Computed values

formula & symmetry & theory & remark & calculated E_gap [eV] \\
\hline
orthorhombic Cs1 F6 In1 Ni1 & Imma, No. 74 & HSE06 & - & 4.82 \\
Tl3LaTb2Te6 & C2/m & HSE06 & 4f levels left out & 1.07 \\